Compound & Space group & System & Method & Result \\
\hline
orthorhombic RhS3Sb & Pnma & T = 300 K & r2SCAN & median group velocity of heat-carrying phonons along the direction of highest thermal conductivity 2.0 km/s; median relaxation time of heat-carrying phonons along the highest-κ direction 11 ps \\
monoclinic Br2NbO & C2 & T = 600 K & r²SCAN+rVV10 & median group velocity of heat-carrying phonons along the direction of highest thermal conductivity 5.3 km/s; median relaxation time of heat-carrying phonons along the highest-κ direction 0.86 ps \\
trigonal ordered HfSe1.5S0.5 & P-3m1 & T = 300 K & r²SCAN+rVV10 & median group velocity of heat-carrying phonons along the direction of highest thermal conductivity 2.2 km/s; median relaxation time of heat-carrying phonons along the highest-κ direction 30 ps \\
BiSe2 & C2/m & at 600 K & r²SCAN+rVV10 & median group velocity of heat-carrying phonons along the direction of highest thermal conductivity 1.3 km/s; median relaxation time of heat-carrying phonons along the highest-κ direction 4.6 ps \\
trigonal SSeZr & P3m1 & T = 600 K & r²SCAN+rVV10 & median group velocity of heat-carrying phonons along the direction of highest thermal conductivity 2.5 km/s; median relaxation time of heat-carrying phonons along the highest-κ direction 7.2 ps \\
trigonal As2CaO6 & P-31m & T = 300 K & r2SCAN & median group velocity of heat-carrying phonons along the direction of highest thermal conductivity 3.2 km/s; median relaxation time of heat-carrying phonons along the highest-κ direction 9.6 ps \\
monoclinic MnPtS4 & C2/m & T = 300 K & r²SCAN+rVV10 & median velocity of phonons carrying heat along the worst-conducting direction 0.73 km/s; median heat-carrier lifetime in the least thermally conductive direction 50 ps \\
monoclinic Br2Pd & C2/c & T = 300 K & r²SCAN+rVV10 & median group velocity of heat-carrying phonons along the direction of highest thermal conductivity 1.2 km/s; median relaxation time of heat-carrying phonons along the highest-κ direction 5.8 ps \\
monoclinic As2Se3 & C2/m & T = 300 K & r²SCAN+rVV10 & median group velocity of heat-carrying phonons along the direction of highest thermal conductivity 1.5 km/s; median relaxation time of heat-carrying phonons along the highest-κ direction 4.4 ps \\
monoclinic BiMnSe3 & P21/m & T = 300 K & r²SCAN+rVV10 & median velocity of phonons carrying heat along the worst-conducting direction 0.85 km/s; median heat-carrier lifetime in the least thermally conductive direction 6.5 ps \\
AgCr(PO4)2 & P-1 & at 300 K & r²SCAN+U & median group velocity of heat-carrying phonons along the direction of highest thermal conductivity 2.5 km/s; median relaxation time of heat-carrying phonons along the highest-κ direction 10 ps \\
monoclinic O4SeV & P21/c & T = 600 K & r²SCAN+U & median velocity of phonons carrying heat along the worst-conducting direction 1.9 km/s; median heat-carrier lifetime in the least thermally conductive direction 0.48 ps \\
monoclinic Cl7Cs2Nb3O5 & C2/c & T = 300 K & r²SCAN+rVV10 & median group velocity of heat-carrying phonons along the direction of highest thermal conductivity 2.0 km/s; median relaxation time of heat-carrying phonons along the highest-κ direction 0.69 ps \\
orthorhombic AlGaS3 & Cmc21 & T = 300 K & r²SCAN+rVV10 & median velocity of phonons carrying heat along the worst-conducting direction 1.9 km/s; median heat-carrier lifetime in the least thermally conductive direction 68 ps \\
CsAs4O6I & P6/mmm & at 600 K & r²SCAN+rVV10 & median group velocity of heat-carrying phonons along the direction of highest thermal conductivity 2.4 km/s; median relaxation time of heat-carrying phonons along the highest-κ direction 1.8 ps \\
Er3CrS6 & Pnnm & at 300 K & r2SCAN & median group velocity of heat-carrying phonons along the direction of highest thermal conductivity 1.8 km/s; median relaxation time of heat-carrying phonons along the highest-κ direction 7.8 ps \\